First-principles data

compound  symmetry  case  theory  remark  defect formation energy [eV]
orthorhombic RuIr₃O₈  Immm  neutral Ir vacancy, 2b site (0, 0.5, 0.5), under Ir-rich conditions  r2SCAN  -  3.70
orthorhombic Ni₃Sb  Pmmn  neutral Sb vacancy, in the antimony-rich limit  r2SCAN  ends as Ni on Sb's site beside a vacancy of Ni  1.72
monoclinic NaOH  P2₁/m  neutral H vacancy, in the hydrogen-rich limit  r²SCAN+rVV10  Another defect let the crystal relax to a form that is 4 meV per atom lower, so the crystal is unstable at 0 K, and these numbers are for the undistorted form  2.59
cubic TiV₂O₇  Pa3̄  neutral vanadium vacancy, in the vanadium-rich limit  r2SCAN  -  11.35